r2SCAN ΔSCF on r2SCAN+rVV10 geometries run on clean hexagonal La₂O₃(0001), F atom (bonded to 3 La of the surface; F-surface La 2.38 to 2.65 Å) of reacted hexafluorobutadiene (split into 3 × F (on La) and C4F3 (on La and O)), surface coverage 0.83 nm⁻² (remark: not checked against measurements; other products may be lower) finished: initial-state part of the F 1s shift (relative to F bonded to C in gaseous C4F6, F-C 1.31 Å) = -3.76 eV